Formula  Symmetry  Method  Modulus of rigidity (G) [GPa]  Elastic modulus [GPa]  Poisson's ratio  ρ [g/cc]  Modulus of hydrostatic compression [GPa]  Universal elastic anisotropy (AU)
monoclinic BaSn₂O₃  C2/c, No. 15  DFT (r2SCAN)  18.2  48.0  0.32  5.59  42.5  0.59
monoclinic Cu₂InF₈  C2/m, No. 12  DFT (r2SCAN)  31.1  82.5  0.33  4.90  75.5  1.7